Compound, Case, Method, Remark, Thermochemical threshold at 0 K [eV]
gas-phase dissociative electron attachment e⁻ + YCl2(OEt) → YCl2⁻ + OEt, -, PBE0-D3(BJ)//ωB97X-D3(BJ), not checked against measurements; a structure keeps a stray imaginary mode, 3.47
gas-phase dissociative ionization e⁻ + nPrSH → CH2CH2SH⁺ (rearranged) + CH3 + 2 e⁻, parent molecule: 1-propanethiol, r2SCAN-D4//ωB97X-D3(BJ), not checked against measurements, 10.16
electron-induced dipolar dissociation of gaseous Sn(SiH3)4 into Sn(SiH3)3⁺ and SiH3⁻, -, B2GP-PLYP-D3(BJ)//ωB97X-D3(BJ), not checked against measurements, 8.24
gas-phase ion-pair formation e⁻ + Ni(CO)3(CNMe) → Ni(CO)3⁺ + CNMe⁻ (as loosely held pieces) + e⁻, CNMe: methyl isocyanide, PBE0-D3(BJ)//ωB97X-D3(BJ), not checked against measurements; the double hybrid and the other functionals disagree, 9.43
gas-phase ion-pair formation e⁻ + Me2S2 → CH3SS⁻ + CH3⁺ + e⁻, parent molecule: dimethyl disulfide, ωB97M-V//ωB97X-D3(BJ), not checked against measurements, 10.54
RuO(OH)2⁻ + O dissociation channel of electron attachment to an isolated RuO2(OH)2 molecule, -, B2GP-PLYP-D3(BJ)//ωB97X-D3(BJ), not checked against measurements, 2.58
polar dissociation of an isolated MoOS2 molecule to MoOS⁺ and S⁻ by electron impact, -, B2GP-PLYP-D3(BJ)//ωB97X-D3(BJ), not checked against measurements, 10.65
gas-phase dissociative ionization e⁻ + Mo(NtBu)2Cl2 → Mo(NtBu)Cl2⁺ + NtBu + 2 e⁻, -, B2GP-PLYP-D3(BJ)//ωB97X-D3(BJ), not checked against measurements; the double hybrid and the other functionals disagree, 12.84
electron-induced loss of a singly charged fluorine cation from gas-phase MoF4Cl2 leaving neutral MoF3Cl2 and 2 free electrons, -, PBE0-D3(BJ)//ωB97X-D3(BJ), not checked against measurements, 20.56
electron-induced loss of a singly charged chlorine cation from gas-phase TaClBr3 leaving neutral TaBr3 and 2 free electrons, -, PBE0-D3(BJ)//ωB97X-D3(BJ), not checked against measurements; a ground state's spin is unsure, 17.46
the gas-phase dissociative electron attachment e⁻ + MoO(OEt) → Mo(OEt) + O⁻, -, ωB97M-V//ωB97X-D3(BJ), "not checked against measurements; unsure, as CCSD(T) disagrees", 5.16
gas-phase dissociative electron attachment e⁻ + WMe3 → WMe2 + CH3⁻, -, B2GP-PLYP-D3(BJ)//ωB97X-D3(BJ), not checked against measurements, 3.05
electron-attachment-induced cleavage of vapor-phase AsCl2 into neutral AsCl and the atomic chlorine anion, -, CCSD(T)//ωB97X-D3(BJ), not checked against measurements, -0.46
gas-phase dissociative ionization e⁻ + MoCl4(OiPr) → MoCl3(OiPr)⁺ + Cl + 2 e⁻, -, r2SCAN-D4//ωB97X-D3(BJ), not checked against measurements, 10.26
"dissociative electron ionisation of an isolated SiCl2(PH3) molecule into SiCl2⁺, neutral PH3 and 2 outgoing electrons", -, B2GP-PLYP-D3(BJ)//ωB97X-D3(BJ), not checked against measurements, 9.87
gas-phase dissociative electron attachment e⁻ + GeCl3(NMe2) → GeCl3 + NMe2⁻, -, PBE0-D3(BJ)//ωB97X-D3(BJ), not checked against measurements, 2.51
the gas-phase dissociative electron attachment e⁻ + TiCl3(OMe) → TiCl2(OMe) + Cl⁻, -, r2SCAN-D4//ωB97X-D3(BJ), not checked against measurements, 0.72
the gas-phase ion-pair formation e⁻ + In(OH)3 → In(OH)2⁺ + OH⁻ + e⁻, -, ωB97M-V//ωB97X-D3(BJ), not checked against measurements, 9.51
gas-phase DEA channel ZrF4(py) + e⁻ → F⁻ + ZrF3(py), py: pyridine, B2GP-PLYP-D3(BJ)//ωB97X-D3(BJ), not checked against measurements, 3.33
gas-phase dissociative ionization e⁻ + FeCpH → FeCp + H⁺ + 2 e⁻, -, B2GP-PLYP-D3(BJ)//ωB97X-D3(BJ), not checked against measurements; a ground state's spin is unsure, 16.62
the gas-phase dissociative electron attachment e⁻ + AlF3(CO) → AlF3⁻ + CO, -, PBE0-D3(BJ)//ωB97X-D3(BJ), not checked against measurements, -0.42
"process e⁻ + Ge(SiH3)4 → Ge(SiH3)3⁻ + SiH3 (DEA, gas phase)", -, ωB97M-V//ωB97X-D3(BJ), not checked against measurements, 0.43
gas-phase dissociative ionization e⁻ + SiCl2(NHtBu) → SiCl2⁺ + NHtBu + 2 e⁻, -, B2GP-PLYP-D3(BJ)//ωB97X-D3(BJ), not checked against measurements, 12.12
gas-phase dissociative ionization e⁻ + CuCp(C2H4) → Cu(C2H4)⁺ + Cp + 2 e⁻, -, B2GP-PLYP-D3(BJ)//ωB97X-D3(BJ), not checked against measurements, 9.90
"the gas-phase ion-pair formation e⁻ + 1,3,5-C6H3F3 → C6H3F2⁺ (SMILES Fc1c[c]cc(F)c1) + F⁻ + e⁻", "parent molecule: 1,3,5-trifluorobenzene", ωB97M-V//ωB97X-D3(BJ), not checked against measurements, 10.98
gas-phase dissociative ionization e⁻ + ZnH(NEt2) → ZnH⁺ + NEt2 + 2 e⁻, -, r2SCAN-D4//ωB97X-D3(BJ), not checked against measurements, 10.98
NbH2⁻ + O dissociation channel of electron attachment to an isolated Nb(O)H2 molecule, -, B2GP-PLYP-D3(BJ)//ωB97X-D3(BJ), not checked against measurements, 7.13
electron-induced loss of a singly charged chlorine cation from gas-phase MoFCl2 leaving neutral MoFCl and 2 free electrons, -, ωB97M-V//ωB97X-D3(BJ), not checked against measurements, 17.04
polar dissociation of an isolated SbClBr molecule to SbCl⁺ and Br⁻ by electron impact, -, r2SCAN-D4//ωB97X-D3(BJ), not checked against measurements, 7.93
gas-phase ion-pair formation e⁻ + Ge(O)Me → GeMe⁺ + O⁻ + e⁻, -, B2GP-PLYP-D3(BJ)//ωB97X-D3(BJ), not checked against measurements, 10.21
polar dissociation of an isolated PtOCl2 molecule to PtCl2⁺ and O⁻ by electron impact, -, PBE0-D3(BJ)//ωB97X-D3(BJ), not checked against measurements; a ground state's spin is unsure, 11.55
"dissociative electron ionisation of an isolated SiCl(OSiH3) molecule into SiCl⁺, neutral SiH3O and 2 outgoing electrons", -, CCSD(T)//ωB97X-D3(BJ), not checked against measurements, 12.84